Simulation summary

We ran GFN1-xTB (tight binding) on SiGe [I-4m2, no. 119] (ε_biax = -2.4% in the (001) plane) and found that its total energy per atom referenced to zero strain is 10.58 meV/atom and its average in-plane normal stress (+ tensile, − compressive) is -3.135 GPa.